Simulation summary

A free-standing 0.61 nm thick (111) film of CoSi2 in Fm-3m (6 atomic layers, both faces Si-terminated and cut 0.77 Å above the next Co layer, with 8.2 H atoms/nm² adsorbed in an ordered layer on the top face) was studied in RPBE on rescaled r²SCAN geometries (remark: not checked against measurements), where its surface binding energy per adsorbed H atom with respect to ½ H₂ (negative if favourable, not ZPE-corrected) equals -0.18 eV.

A free-standing (110) slab, 0.63 nm thick, of RuAl in Pm-3m, no. 221 (thickness: 3 atomic layers, adsorbate: H (ordered, top side only), coverage: 7.9 atoms/nm²) was studied in PBEsol on rescaled r²SCAN geometries (remark: not checked against measurements), where its surface binding energy per adsorbed H atom with respect to ½ H₂ (negative if favourable, not ZPE-corrected) equals -0.92 eV.

Within PBEsol on rescaled r²SCAN geometries, a free-standing (110) slab, 1.21 nm thick, of NiAl in Pm-3m, no. 221 (thickness: 6 atomic layers, adsorbate: H (ordered, top side only), coverage: 8.6 atoms/nm²) (remark: not checked against measurements) is found to have a surface binding energy per adsorbed H atom with respect to ½ H₂ (negative if favourable, not ZPE-corrected) of -0.51 eV.

Within RPBE on rescaled r²SCAN geometries, a free-standing (100) slab, 1.1 nm thick, of Mo in Im-3m, no. 229 (thickness: 7 atomic layers, adsorbate: H (ordered, top side only), coverage: 10.1 atoms/nm²) (remark: not checked against measurements) is found to have a surface binding energy per adsorbed H atom with respect to ½ H₂ (negative if favourable, not ZPE-corrected) of -0.52 eV.

A free-standing (110) slab, 0.99 nm thick, of CuAl₂ in I4/mcm, no. 140 (ordered hydrogen adsorption at 4.9 atoms/nm² on the upper face of a slab of 9 atomic planes, each side ending in Al initially 1.35 Å from the Al plane beneath) was studied in PBEsol on rescaled r²SCAN geometries (remark: not checked against measurements), where its surface binding energy per adsorbed H atom with respect to ½ H₂ (negative if favourable, not ZPE-corrected) equals -0.36 eV.

A free-standing (111) slab, 3.07 nm thick, of Al₃Sc in Pm-3m, no. 221 (thickness: 13 atomic layers, adsorbate: H (ordered, top side only), coverage: 3.5 atoms/nm²) was studied in PBEsol on rescaled r²SCAN geometries (remark: not checked against measurements), where its surface binding energy per adsorbed H atom with respect to ½ H₂ (negative if favourable, not ZPE-corrected) equals -0.49 eV.

A free-standing (001) slab, 0.78 nm thick, of MoSi₂ in I4/mmm, no. 139 (6-atomic-layer slab, Si-terminated on both sides, unrelaxed spacing of 1.29 Å to the subsurface Mo layer, ordered H adlayer of 9.7 atoms/nm² on the top surface) was studied in RPBE on rescaled r²SCAN geometries (remark: not checked against measurements), where its surface binding energy per adsorbed H atom with respect to ½ H₂ (negative if favourable, not ZPE-corrected) equals -0.43 eV.

A free-standing (100) slab, 0.77 nm thick, of NiSi in Pnma, no. 62 (12-atomic-layer slab, Si-terminated on both sides, unrelaxed spacing of 0.87 Å to the subsurface Ni layer, ordered H adlayer of 5.4 atoms/nm² on the top surface) was studied in r²SCAN (remark: not checked against measurements), where its surface binding energy per adsorbed H atom with respect to ½ H₂ (negative if favourable, not ZPE-corrected) equals -0.50 eV.

Within r²SCAN on rescaled PBEsol geometries, a free-standing (110) slab, 1.2 nm thick, of CoAl in Pm-3m, no. 221 (thickness: 6 atomic layers, adsorbate: H (ordered, top side only), coverage: 8.9 atoms/nm²) (remark: not checked against measurements) is found to have a surface binding energy per adsorbed H atom with respect to ½ H₂ (negative if favourable, not ZPE-corrected) of -0.75 eV.

Within r²SCAN, a free-standing (111) slab, 1.11 nm thick, of Ir in Fm-3m, no. 225 (thickness: 5 atomic layers, adsorbate: H (ordered, top side only), coverage: 7.8 atoms/nm²) (remark: not checked against measurements) is found to have a surface binding energy per adsorbed H atom with respect to ½ H₂ (negative if favourable, not ZPE-corrected) of -0.55 eV.

Within RPBE on rescaled r²SCAN geometries, a free-standing (001) slab, 1.7 nm thick, of TiSi₂ in Fddd, no. 70 (a < b < c, 8 atomic layers thick, ordered H adlayer on the top surface at 5.1 atoms/nm²) (remark: not checked against measurements) is found to have a surface binding energy per adsorbed H atom with respect to ½ H₂ (negative if favourable, not ZPE-corrected) of -0.03 eV.

Within RPBE on rescaled r²SCAN geometries, a free-standing (100) slab, 0.66 nm thick, of CoSi in P2₁3, no. 198 (12-atomic-layer slab, both surfaces Co/Si-terminated and cut 0.87 Å above the next Co/Si layer, ordered H adlayer on the top surface at 5.2 atoms/nm²) (remark: not checked against measurements) is found to have a surface binding energy per adsorbed H atom with respect to ½ H₂ (negative if favourable, not ZPE-corrected) of -0.02 eV.

Within RPBE on rescaled r²SCAN geometries, a free-standing (110) slab, 0.63 nm thick, of RhAl in Pm-3m, no. 221 (thickness: 3 atomic layers, adsorbate: H (ordered, top side only), coverage: 8 atoms/nm²) (remark: not checked against measurements) is found to have a surface binding energy per adsorbed H atom with respect to ½ H₂ (negative if favourable, not ZPE-corrected) of -0.26 eV.

Within RPBE on rescaled r²SCAN geometries, a free-standing 1.12 nm thick (10-10) film of MoP in P-6m2 (8 atomic layers, unlike faces with the top one P-terminated, with 9.7 H atoms/nm² adsorbed in an ordered layer on the top face) (remark: not checked against measurements) is found to have a surface binding energy per adsorbed H atom with respect to ½ H₂ (negative if favourable, not ZPE-corrected) of -0.19 eV.